HSE06 on r2SCAN geometries run on amorphous InGaZnO4, Zn atom (bonded to 4 O; 3.31 Å from the defect) at an O vacancy holding one H (charge -1; as H on metal; the missing O was bonded to 1 In, 1 Ga and 1 Zn; nearest metals Ga at 1.4 Å, In at 1.7 Å, Zn at 2.2 Å, Zn at 3.3 Å and In at 3.5 Å) (remark: such values missed their lab check; a learned potential made the glass; metals trap two of the electrons, and in HSE06 such forms are almost never as stable as charge +1) finished: quadrupole coupling C_Q of ⁶⁷Zn = 17.6 MHz
r2SCAN with HSE06 band edges run on alpha-calcium fluoride, tungsten at an interstitial site, optimal growth conditions for doping, W at 0 eV on a chemical-potential scale where the pure element is 0 (remark: a lower state may be missing; the guest may have taken a host atom's site; an unsure finite-size correction; not checked against measurements) finished: formation energy with Fermi level at valence band top (charge +5) = -12.18 eV
HISS run on O_i defect in amorphous In-Ga oxide, cation ratio In:Ga = 1:5, at a site where it rests at charge 0 as a peroxide ion, with O bonded to Ga at 1.96 Å, Ga at 1.98 Å, and O bonded to In at 2.06 Å, In at 2.26 Å (remark: a learned potential made the glass; not checked against measurements, and a related check on crystals missed; a single hole may be bound too weakly; one site in one model) finished: transition level below conduction band (0/-1) = 1.34 eV, transition level below conduction band (-1/-2) = 2.45 eV, transition level above valence band (0/-1) = 2.71 eV, transition level above valence band (-1/-2) = 1.60 eV
ωB97X-D3(BJ) run on first-order saddle point on the gas-phase ligand-exchange pathway from MoF6 + BCl3 to MoClF5 + BCl2F, 2-step reaction in the singlet state, step 2 finished: B-F distance (bond that the reaction forms) = 1.42 Å, B-F Mayer bond order (bond that the reaction forms) = 0.85
rev-vdW-DF2 run on CH3CNHCH_ads on ruthenium (10-15) (remark: this method missed its lab check; some starts fell apart, so it may be short-lived) finished: formation energy (against CH4(g), NH3(g) and H2(g)) = 2.15 eV
CCSD(T)//ωB97X-D3(BJ) run on the gas-phase ion-pair formation e⁻ + PH2Br → PHBr⁺ + H⁻ + e⁻ (remark: not checked against measurements) finished: thermochemical threshold energy at 0 K = 11.43 eV
optB86b-vdW on r2SCAN geometries run on Ti2AlC (P63/mmc), Si migration by the vacancy mechanism, on Al's site, paired with a vacancy of Al (remark: not checked against measurements) finished: solute-vacancy binding energy (positive if they attract) = 0.10 eV
one-shot HSE06 on r2SCAN+rVV10 orbitals and geometries run on t-ZrO2 (112) slab in vacuum (P42/nmc, 8 cation layers), indices for (a, b, c) = (3.6, 3.6, 5.2) Å, 2 H2O(ads) per 37 Å² on each side (remark: the same calculation in r2SCAN+rVV10 missed its lab check; it may have no barrier to the lower form; only metastable) finished: surface energy (mean of both faces, relative to the crystal and free H2O at 0 K) = 0.09 J/m2, energy change from the bare film (per H2O taken up, negative if favorable) = -1.744 eV
optB88-vdW//rev-vdW-DF2 run on reaction IrCp(CO)2* → Ir(CO)2* + (Cp)* on Si-terminated IrSi(011) (axes b < a < c) (remark: the same calculation in rev-vdW-DF2 missed its lab check) finished: activation barrier from the adsorbed reactant = 0.09 eV, energy of the transition state relative to the gas-phase reactant = -1.96 eV
PBE0-D3(BJ)//ωB97X-D3(BJ) run on gas-phase dissociative electron attachment e⁻ + C5Me5H → C10H15 (SMILES [CH2]C1=C(C)C(C)C(C)=C1C) + H⁻, parent molecule: pentamethylcyclopentadiene (remark: not checked against measurements) finished: thermochemical threshold energy at 0 K = 2.86 eV
optB88-vdW//rev-vdW-DF2 run on reaction AlCpI* → AlI* + (Cp)* on Al/Sc-terminated Al3Sc(111) (remark: this method puts whole depositions too far uphill) finished: reaction energy (each species adsorbed separately) = -0.53 eV
r2SCAN molecular dynamics run on Si(100)-(2×1):H surface (initially one H per dimer atom) with HF added at a coverage of 3.4 nm⁻², recoil ejection of SiF3 from the surface, T = 0 K, supercell area 1.18 nm², one trajectory following a 4.776 eV outward normal recoil of the whole SiF3 species, with its Si atom 1.08 Å deeper than the topmost atom and 1 Si–Si bond to the surface finished: magnetic moment within the SiF3's atomic spheres (at 16.3 fs) = 0.00 μB, magnetic moment within the SiF3's atomic spheres (at 34.3 fs) = 0.00 μB, magnetic moment within the SiF3's atomic spheres (at 55.3 fs) = 0.00 μB, magnetic moment within the SiF3's atomic spheres (at 85.3 fs) = 0.00 μB, magnetic moment within the SiF3's atomic spheres (at 134.8 fs) = 0.40 μB
HSE06 run on amorphous InAlZnO with metal composition In:Al:Zn = 1:1:1 in atomic ratio (remark: a learned potential made the glass; not checked against measurements) finished: share of the highest filled state on In = 2 %, share of the highest filled state on Al = 1 %, share of the highest filled state on Zn = 10 %, share of the highest filled state on O = 87 %
PBEsol ΔSCF on r2SCAN+rVV10 geometries run on bare Pnma-NiSi(010) (shortest cell edge along b), S atom (in CH3S; bonded to C, and to 2 Si of the surface) of reacted MeSH (split into CH3S (on Si) and H (on Si)), surface coverage 0.89 nm⁻² (remark: not checked against measurements; the thin slab distorts; the surface is metastable, as it has a lower form; other products may be lower) finished: core-level S 2p3/2 binding-energy shift (relative to S bonded to H and C in gaseous MeSH, after adding the adsorbate-free surface's work function) = -1.87 eV
r2SCAN-D4//PBE0-D3(BJ) run on gas-phase reaction [Mo(OEt)4]2 → 2 Mo(OEt)4 (remark: not checked against measurements; a ground state's spin is unsure) finished: dissociation enthalpy at 298 K = 184.0 kJ/mol
rev-vdW-DF2 run on the reaction Cu(acac)2* → Cu(acac)* + acac* on Al-terminated θ-CuAl2(001) precovered with 5.5 CH3 per nm², 1.83 nm² cell, acac: acetylacetonate (remark: the saddle has no imaginary mode on a rigid slab; the surface itself rearranges; the layer rearranges into a higher form than its reference, and a lower one may exist) finished: Cu-O distance in the transition state (breaking bond) = 3.65 Å, zero-point correction to the forward barrier = -0.01 eV